Relaxed structures from a DFT study of the reaction La-O-H* + SiH3(NiPr2) → La-O-SiH3* + HNiPr2 (next cycle's ligand exchange; following O-H* + LaCp3 → O-La(C5H5)2* + CpH and then O-La(C5H5)2* + H2O → O-La(C5H5)(OH)* + CpH and then O-La(C5H5)(OH)* + H2O → O-La(OH)2* + CpH; the grafted La is bonded to two O and two OH of the surface) on α-cristobalite SiO2(101) with 4.9 single silanols per nm²

They can include metastable forms, forms that only their symmetry keeps from distorting, and reference structures, such as a clean host or a free molecule. Many lattices were held, and may come from another functional. Learned potentials proposed many of the starting structures, and made any amorphous part.

A slab (19 H, 1 La, 66 O and 33 Si atoms), relaxed in r2SCAN+rVV10 with the first 40 atoms held:
119
Lattice="12.8567 0 0 -2.0524 12.6918 0 0 0 27.5" pbc="T T F"
H 7.08 2.814 6
H 3.353 5.987 6
H -0.375 9.16 6
H 8.755 12.333 6
H 1.73 0.184 6.474
H 10.859 3.357 6.474
H 7.132 6.53 6.474
H 3.405 9.703 6.474
O 5.86 1.102 7.332
O 2.133 4.275 7.332
O 11.262 7.448 7.332
O 7.535 10.621 7.332
Si 6.589 2.542 7.355
Si 2.862 5.715 7.355
Si -0.866 8.888 7.355
Si 8.264 12.061 7.355
Si 2.254 0.294 7.843
O 9.266 0.518 7.774
Si 11.383 3.467 7.843
O 5.539 3.691 7.774
Si 7.656 6.64 7.843
O 1.812 6.864 7.774
Si 3.929 9.813 7.843
O 10.942 10.037 7.774
O 0 2.816 7.898
O 9.129 5.989 7.898
O 5.402 9.162 7.898
O 1.675 12.335 7.898
Si 5.232 0.017 8.345
O 2.383 1.84 8.29
Si 1.505 3.19 8.345
O 11.512 5.013 8.29
Si 10.634 6.363 8.345
O 7.785 8.186 8.29
Si 6.907 9.536 8.345
O 4.058 11.358 8.29
O 7.806 2.577 8.414
O 4.078 5.75 8.414
O 0.351 8.923 8.414
O 9.48 12.096 8.414
Si 9.108 1.721 8.847
Si 5.379 4.895 8.849
O 10.408 2.676 8.866
O 6.68 5.851 8.865
Si 1.648 8.064 8.852
O 2.954 9.018 8.867
Si 10.779 11.238 8.851
O -0.772 12.192 8.866
O 5.291 0.627 9.844
O 1.55 3.811 9.835
O 10.641 7.002 9.827
O 6.904 10.173 9.832
O 8.928 1.13 10.341
O 5.186 4.317 10.342
O 1.423 7.473 10.336
O 10.559 10.666 10.342
O 0.068 2.138 11.213
O 1.756 11.65 11.244
Si 4.564 0.382 11.257
Si 0.875 3.545 11.273
O 9.179 5.37 11.272
Si 9.989 6.774 11.285
O 5.446 8.531 11.284
Si 6.271 9.922 11.291
O 3.585 1.615 11.585
O -0.141 4.754 11.607
O 8.991 7.991 11.638
O 5.25 11.135 11.661
Si 9.418 1.38 11.863
Si 5.666 4.523 11.874
Si 1.929 7.661 11.863
Si 11.089 10.855 11.861
O 3.4 7.016 12.035
O -0.311 10.194 12.027
O 10.868 0.729 12.141
O 7.13 3.88 12.104
O 9.542 2.944 12.215
O -1.633 12.424 12.243
O 5.797 6.087 12.265
O 2.071 9.22 12.253
Si 12.424 1.098 12.355
O 2 3.51 12.437
Si 8.666 4.297 12.377
O 11.169 6.752 12.388
Si 4.922 7.437 12.367
O 7.436 9.939 12.405
Si 1.218 10.595 12.385
O 5.691 0.379 12.47
O 8.325 0.646 12.816
Si 3.368 2.706 12.793
O 4.607 3.755 12.815
Si -0.374 5.882 12.75
O 0.898 6.878 12.834
Si 8.782 9.116 12.795
O 10.042 10.124 12.846
Si 5.06 12.283 12.769
O -0.212 1.786 13.823
O 1.418 11.247 13.828
O 8.807 4.899 13.875
O 5.151 8.009 13.874
H 0.705 1.799 14.128
H 4.863 8.906 14.073
O 3.27 1.937 14.191
H 9.692 5.144 14.174
O -0.701 5.161 14.173
O 4.801 11.625 14.236
H -0.446 4.234 14.256
O 8.64 8.469 14.268
H 7.859 7.93 14.431
La 4.448 0.181 14.926
H 5.005 12.172 15.062
O 6.497 0.461 16.217
H 7.105 1.142 16.515
H 3.422 12.607 17.241
O 2.459 12.276 17.407
H 2.376 9.953 18.526
Si 2.079 11.385 18.751
H 0.632 11.567 18.992
H 2.861 11.877 19.907
